TiRe₄OsN₂ [P3̄m1] (compare: mixture) was studied in LDA against the same mixture, where its formation energy with respect to competing phases (LDA) equals 63 meV per atom.
Si2(CN2)N2 [Aea2] (compare: mixture) was studied in LDA against the same mixture, where its formation energy with respect to competing phases (LDA) equals 70 meV per atom.